Simulation summary

Calculations on trigonal La$_{2}$PbI$_{2}$ in P$\bar{3}$m1 with SevenNet-l3i5+D3(BJ) (machine-learned potential) yield a bulk modulus B$_{0}$ of 24 GPa.
With HSE06, we obtain for the (110) face of tetragonal VMo$_{4}$Ir$_{5}$ in P4/mmm (3.9 Å thick) (remark: doubtful: it includes the strain energy of another functional's geometry) a surface energy of 3.2 J/m².
With r2SCAN, we obtain for the (10$\bar{1}$0) face of hexagonal MnCu$_{4}$In in P6$_{3}$mc (8.4 Å thick) (remark: doubtful: the result may have an error that comes from the set-up or the analysis) a max. atomic spin moment m$_{s}$ of 4.335 μ_B.
With r2SCAN, we obtain for the (100) surface of SrCuNiP2 in I-4m2 (6.0 Å film) an average distance from each atom to its closest neighbor of 2.430 Å, a film thickness measured between the outermost atomic centers of 4.227 Å and a shortest interatomic distance of 2.214 Å.
Calculations on the (100) face of monoclinic SrZn$_{2}$Sn$_{2}$ in P2$_{1}$/m (9.4 Å thick) with HSE06 (remark: doubtful) yield an average DOS within approximately ±0.2 eV of the Fermi level of 0.231 states/eV per atom.
Calculations on monoclinic W$_{9}$NiSi$_{6}$ in C2 with r2SCAN+rVV10 yield an average DOS within approximately ±0.4 eV of the Fermi level of 0.450 states/eV per atom.
With PET-OMat-S (machine-learned potential), we obtain for Ir substituting for Pt in VPt3 in Pm-3m (1 in 24) a substitutional energy of 0.1 eV.
With r2SCAN-L, we obtain for the (110) face of tetragonal ordered Mg$_{0.5}$Zn$_{0.5}$Sc in P4mm (4.4 Å thick) (remark: doubtful: it includes the strain energy of another functional's geometry) a surface energy of 1.0 J/m².
Calculations on neutral v$_{Te}$ (site 2 of 2) in monoclinic ordered GeSe$_{0.25}$Te$_{0.75}$ in Pm (supercell of 32 atoms) with HSE06 yield a theoretical widest DOS gap near the Fermi level E$_{F}$ of 0.497 eV and a theoretical occupied-unoccupied gap of 0.497 eV.
With HSE06, we obtain for the (110) face of monoclinic Pd$_{8}$SnSb$_{2}$ in C2/m (7.8 Å thick) a WF of 4.6 eV.
With mTASK, we obtain for TiSiO4 in P63mc an electron effective mass of 3.00 mₑ.
With WC, we obtain for the (10-10) surface of La3MnGa3Ge2 in P-62m (18.7 Å film) (remark: not the ground state) a net magnetic moment μ of 0.3 μ_B/atom.
With r2SCAN, we obtain for neutral v$_{Mg}$ (next to 6 Mg and 6 Sc) in tetragonal Mg$_{5}$Sc$_{4}$ in I4/mmm (supercell of 27 atoms) a mean outward relaxation of the nearest neighbours around the defect of -0.019 Å and a maximum host-atom displacement Δr$_{max}$ of 0.208 Å.
With N12, we obtain for Zn$_{Ta}$ in double perovskite Sr$_{2}$AlTaO$_{6}$ in Fm$\bar{3}$m (1 out of 4) a max. atomic spin moment m$_{s}$ of 0.268 μ_B.
Calculations on Cu$_{Au}$ (next to 9 Au, 1 La and 4 Zn) in monoclinic LaAu$_{7}$Zn$_{5}$ in C2 (1 out of 14) with r2SCAN yield a substitutional energy of 0.5 eV.
Calculations on monoclinic VOF$_{3}$ in P2$_{1}$/c with rVV10 (remark: doubtful) yield a harmonic average of the effective mass of holes over crystal directions of 7.338 mₑ.
Calculations on neutral v$_{O}$ (site 1 of 3) in a sheet of PdN$_{2}$O$_{6}$ (36-atom supercell, referenced to the pure elements) with SevenNet-l3i5 (machine-learned potential) yield an energy of formation of 0.7 eV.
With optB88-vdW, we obtain for W substituting for Zr in monoclinic ZrO2 in P21/c (1 in 8) (remark: doubtful: differences from other cells or methods may come from unequal k-meshes, smearings or other settings) a max. atomic spin moment m$_{s}$ of 1.382 μ_B.
With MVS, we obtain for hexagonal Ba$_{2}$NiAuAs$_{2}$ in P$\bar{6}$m2 an average DOS within approximately ±0.4 eV of the Fermi level of 0.578 states/eV per atom.
With LDA, we obtain for a 2D sheet of monoclinic ordered InSbSe$_{1.5}$Te$_{1.5}$ in C2/m (thickness of 2 layers) an E$_{vac}$ − E$_{CBM}$ of 5.0 eV.
With r2SCAN, we obtain for monoclinic In$_{4}$AsP$_{3}$S$_{8}$Se$_{8}$ in C2 a mass density of 3.848 g/cc, an average distance from each atom to its closest neighbor of 2.205 Å, an a of 18.42 Å, a length of lattice vector b of 9.352 Å, a lattice parameter c of 8.400 Å and a conventional unit cell angle β of 115.3 degrees.
Calculations on neutral v$_{Ga}$ (8-fold site) in hexagonal BaMg$_{6}$Ga$_{4}$ in P$\bar{6}$m2 (supercell of 33 atoms) with r2SCAN yield a mean outward relaxation of the nearest neighbours around the defect of -0.023 Å and a maximum host-atom displacement Δr$_{max}$ of 0.100 Å.
With PBEsol, we obtain for the (001) face of orthorhombic ZrP$_{2}$O$_{7}$ in Pnnm (5.4 Å thick) a surface energy of 0.9 J/m².
Calculations on the (100) face of tetragonal CaScTiPt$_{2}$ in I$\bar{4}$m2 (10.9 Å thick) with rev-vdW-DF2 yield a surface energy of 1.5 J/m².